DFT results

w-aluminium nitride, Ga-O pair (Ga_Al–O_N), charge +1, atom: N with 3 Al at 1.89 to 1.90 Å and 1 Ga at 1.90 Å, 1.9 Å from the defect; r2SCAN ΔSCF (remark: such values missed their lab check); core-level N 1s binding-energy shift (relative to the perfect crystal) 0.73 eV; initial-state part of the N 1s shift (relative to the perfect crystal) 0.88 eV; final-state (screening) part of the N 1s shift (relative to the perfect crystal) -0.15 eV
amorphous WO3 with 4.1 OH/nm² (model of the native oxide on W), reaction O-H* + Ru(tmm)(CO)3 → O-Ru(CO)3(tmm·H)* (Ru(tmm)(CO)3 = tricarbonyl(trimethylenemethane)ruthenium) at a full inhibitor layer of acetic acid (bound by AcOH + OH* → C2H3O2* + H2O; 3.4 per nm²), less one molecule per cell,, 1.46 nm² slab cell, gas phase at 10 Pa; transition-state theory on rev-vdW-DF2//r2SCAN+rVV10 (remark: not checked against measurements; from a constrained structure, not a true saddle; one patch of a glass that a learned potential made; the product can fall back, so it assumes a further step that takes 1 s; with estimated vibrations); log10 of the net rate per site in s⁻¹, ignoring competing reactions (150 °C) -9.4; log10 of the net rate per site in s⁻¹, ignoring competing reactions (250 °C) -10.3; log10 of the net rate per site in s⁻¹, ignoring competing reactions (350 °C) -10.8
P6_3mc GaN with a substitutional Sn_Ga concentration of 6.1×10²⁰ cm⁻³ (1.39% of Ga sites), without spin-orbit coupling, periodic arrangement of neutral dopant atoms, undoped bulk r2SCAN cell dimensions; TASK on r2SCAN geometries (remark: the same calculation in HSE06 missed its lab check); rise of the absorption edge (undoped host with as many electrons in rigid bands) 1.070 eV; optical effective mass (undoped host with as many electrons in rigid bands) 0.363 m_e; unscreened plasma energy (undoped host with as many electrons in rigid bands) 1.52 eV
N/Ti-terminated TiN(100) with adsorbed CH3C(CH3)NH; optB88-vdW//rev-vdW-DF2 (remark: the same calculation in rev-vdW-DF2 missed its lab check); adsorption energy (negative if bound) -1.13 eV; formation energy (against CH4(g), NH3(g) and H2(g)) 1.95 eV